Calculated properties

When a neutral Sb_Cu center in Ni₈CuSn₂Sb (space group Cm, no. 8) (48-atom cell, from the pure elements) is calculated with hybrid DFT (HSE06) (remark: doubtful: it includes the strain energy of another functional's geometry), the E_f is 1.00 eV. We ran hybrid DFT (HSE06) on a W_Ta center in Ta₄V₃Rh (space group P4/mmm, no. 123) (1 in 16) (remark: doubtful: it includes the strain energy of another functional's geometry) and found that its substitution energy E_sub is 0.13 eV. We ran r²SCAN+rVV10 on a neutral Va_Mn center in Mn₂Cr₃AlS₈ (space group R3̄m, no. 166) (28-atom cell, from the pure elements) (remark: doubtful: it includes the strain energy of another functional's geometry) and found that its E_f is 3.96 eV. We ran DFT-PBEsol on MnPtF₆(101̄0) (space group R3̄, no. 148) (7.6 Å film) (remark: not the ground state) and found that its work function is 6.98 eV. We ran DFT (r2SCAN) on a neutral Pd_Al center in FePd₆Al (space group P4/mmm, no. 123) (32-atom cell, from the pure elements) and found that its E_f is 2.19 eV. When the (101) surface of Nb4WSi3 (space group I4/mcm) (11.2 Å film) is calculated with hybrid DFT (HSE06), the near-Fermi-level density of states (DOS, window half-width ≈ 0.2 eV) is 0.361 states/eV per atom. When a neutral Va_Hf center in HfZrVS₆ (space group R3, no. 146) (36-atom cell) is calculated with PBEsol+DMFT, the largest local d moment surviving at long times in the paramagnet is 0.108 μB and the largest instantaneous d-shell magnetic moment is 1.723 μB. When FeIr₄ZnGa₂ (space group P4/mmm, no. 123) is calculated with DFT-PBEsol, the near-Fermi-level density of states (DOS, window half-width ≈ 0.4 eV) is 0.406 states/eV per atom, the spin polarization near the Fermi level is -24.83 % and the largest on-site spin moment is 3.186 μB. We ran hybrid DFT (HSE06) on ordered CsRb₂Au₃Sb₁.₅As₀.₅ (space group Pm, no. 6) and found that its calculated energy gap is 1.54 eV. When ordered KCaAs₀.₇₅P₀.₂₅ (space group I4mm, no. 107) is calculated with MACE-MPA-0 (machine-learned potential), the formation energy per atom is -0.84 eV per atom. We ran MACE-MPA-0 (machine-learned potential) on a Fe_Mn center in MnZnGa₂ (space group P4/mmm, no. 123) (1 in 8) and found that its substitution energy E_sub is 0.43 eV. We ran DFT-PBEsol on Ga₅AlP₂As₄ (space group Cm, no. 8) and found that its m_e* is 0.07 mₑ. When Sc₅As₄S (space group I4/m, no. 87) is calculated with PET-OMat-S (machine-learned potential), the mean atomic volume is 20.1 Å³ per atom. When the (010) surface of Cu2CdGeSTe3 (space group Cm) (12.7 Å film) is calculated with BEEF-vdW, the electron affinity is 4.71 eV. When Sc4Pt3Ga (space group R-3m) is calculated with DFT-PBEsol, the near-Fermi-level density of states (DOS, window half-width ≈ 0.4 eV) is 0.650 states/eV per atom. We ran r²SCAN+rVV10 on ordered Ba₀.₅Sr₀.₅PbO₂ (space group Cmmm, no. 65) (remark: doubtful) and found that its hole conductivity effective mass (directional harmonic mean) is 0.163 mₑ.